DFT results

Compound	Space group	Method	Remark	Mixing energy relative to Cu₂CdSnTe₄ and Cu₂CdSnS₄ in the I-42m structure [meV per atom]
Cu₄Cd₂Sn₂Te₇S	Cm	PBEsol	-	13.31
Cu₂CdSnTe₂S₂	Fmm2	HSE06	doubtful: it includes the strain energy of another functional's geometry	48.36